Computed values

dolomite-type MgSrC2O6 (-1% biaxial strain parallel to (0001)) was studied in r2SCAN+D3(BJ) (remark: without LO-TO splitting), where its ω_max(Γ) equals 1466 cm-1.
Within r2SCAN meta-GGA, Ba2GeSe4 (Ama2) is found to have a lattice constant a of 10.71 Å, a b-axis length of 11.07 Å, a cell length c of 7.770 Å, a volumetric mass density of 4.780 g/cm^3, a mean distance to the closest neighbouring atom of 2.594 Å and a minimum first-shell distance around Ba of 3.134 Å.
Ru3WO8 (Immm) was studied in HSE06 hybrid DFT, where its maximum zone-centre phonon frequency ω_max of the modelled cell equals 896.7 cm-1.
Within DFT (PBEsol), AuGeAs2 (C2/m) (+0.75% biaxial strain parallel to (010)) is found to have a longest center-to-vertex distance in the Ge coordination polyhedron of 2.792 Å and a strain perpendicular to the (010) plane of -0.807 %.
Within r2SCAN meta-GGA, tetragonal silicon(IV) sulfide (I-42d) is found to have a c33 of 55.86 GPa, a c44 of 36.89 GPa, a Poisson's ratio (Voigt–Reuss–Hill average) of 0.207, a polycrystalline P-wave velocity of 5.115 km/s, a speed of sound (shear waves, polycrystal) of 3.109 km/s and a Debye temperature ΘD from the average sound velocity of 363.5 K.
Zn4AsPN6 (Cm) was studied in HSE06 hybrid DFT, where its cell volume per atom equals 11.0 Å³/atom.
the strontium nickel oxide SrNi4O8 (R-3m) was studied in r2SCAN+rVV10, where its cell volume per atom equals 12.6 Å³/atom.
Within r2SCAN meta-GGA, the V-Pd compound V5Pd (P4/mmm) (at the lattice parameters of Ti5Pd) is found to have a calculated VBM–CBM gap of 0.00 eV.
Within DFT (PBEsol), ordered MgS0.2Te0.8 (I-4m2) is found to have a c13 of 34.70 GPa, a c33 of 43.19 GPa, a c44 of 16.99 GPa, a Poisson's ratio (Voigt–Reuss–Hill average) of 0.360, a polycrystalline P-wave velocity of 3.936 km/s and a speed of sound (shear waves, polycrystal) of 1.840 km/s.
the barium scandium tin oxide Ba2ScSnO6 (Fm-3m) was studied in TM, where its density of states N(E) averaged over approximately EF ± 0.2 eV equals 0.787 states/eV per atom.
the manganese mercury selenide MnHgSe2 (R-3m) was studied in DFT (PBEsol), where its lattice constant a equals 3.354 Å, its cell length c equals 26.47 Å, its volumetric mass density equals 7.986 g/cm^3 and its mean distance to the closest neighbouring atom equals 2.658 Å.
LuKPo2 (P6_3/mmc) was studied in LDA+SOC (remark: doubtful: it includes the strain energy of another functional's geometry), where its formation energy from the elements equals -0.93 eV atom⁻¹.
SnHgAgCuSe2Te2 (C2) was studied in LAK (remark: doubtful: it includes the strain energy of another functional's geometry), where its formation energy from the elements equals -0.21 eV atom⁻¹.
the tantalum titanium silicide TaTiSi (P-62m) was studied in r2SCAN meta-GGA, where its density of states N(E) averaged over approximately EF ± 0.2 eV equals 0.764 states/eV per atom.
Within PET-MAD-S 1.6 (machine-learned potential), MgAgCl3 (P-31m) is found to have a VRH shear modulus G of 6.05 GPa, a modulus of elasticity (Hill average) of 16.61 GPa, a c11 of 63.46 GPa, a c12 of 28.44 GPa, a c13 of 8.19 GPa and a c33 of 20.03 GPa.
Zr4MoPd (P4/mmm) was studied in DFT (PBEsol), where its min. optical phonon freq. at Γ (imag. as negative) equals 50.87 cm-1.
the barium iron carbide BaFe2C2 (I4/mmm) was studied in revTPSS, where its density of states N(E) averaged over approximately EF ± 0.2 eV equals 0.674 states/eV per atom.
the potassium mercury tin selenide K2HgSnSe4 (I-42m) (+1.5% biaxial strain parallel to (001)) was studied in PET-MAD-S 1.6 (machine-learned potential) (remark: without LO-TO splitting), where its ω_max(Γ) equals 232 cm-1.
CdCsClBr2 (P2_1/m) was studied in DFT (PBEsol), where its Debye temperature ΘD from the average sound velocity equals 132.9 K.
Within rVV10, MoW3S4Te4 (P3m1) ((0001)-plane biaxial strain: -3%, cell clamped out of plane) (remark: without LO-TO splitting) is found to have an ω_max(Γ) of 408 cm-1.
Within DFT (PBEsol), the cadmium thallium fluoride CdTlF6 (R-3) is found to have a density of states N(E) averaged over approximately EF ± 0.2 eV of 0.521 states/eV per atom.
Within WC, the magnesium nickel gold nitride MgNi2AuN (P4/mmm) is found to have a density of states N(E) averaged over approximately EF ± 0.4 eV of 0.666 states/eV per atom.
Within r2SCAN+rVV10, AlGa2AsS3 (Cm) is found to have a calculated VBM–CBM gap of 1.24 eV.
Within r2SCAN meta-GGA, the sodium manganese hydride Na3MnH6 (R-3) (-3.6% biaxial strain parallel to (11-20)) is found to have a max. atomic spin moment ms of 1.661 Bohr magnetons, an energy difference ΔE with respect to the unstrained lattice of 6.822 meV/atom and an average in-plane stress (tensile positive) of -3.008 GPa.